DFT results

* bare Ir(111), I atom (bonded to 3 Ir of the surface) of reacted HI (split into I (on Ir) and H (on Ir)), coverage 0.98 per nm²: RPBE ΔSCF on r2SCAN+rVV10 geometries (remark: not checked against measurements; other products may be lower) core-level I 3d5/2 binding-energy shift (relative to I bonded to H in gaseous HI, after adding the adsorbate-free surface's work function) -2.22 eV